Compound; Space group; Case; Theory; Remark; Minimum Mn–As interatomic distance in charge state +2 [Å]
zinc-blende InAs; F-43m; interstitial Mn; DD-RSH-CAM; this charge state isn't settled; 2.63